DFT results

Q: What does DFT (PBEsol) give for the (11-20) facet of trigonal Ba1 Ge1 O6 Os1 in No. 149 (7.7 Å thin film)?
A: The computed smallest direct gap is 0.568 eV.

Q: What does optPBE-vdW give for HfSn2S3Se3 in R3?
A: The computed smallest direct gap is 0.875 eV.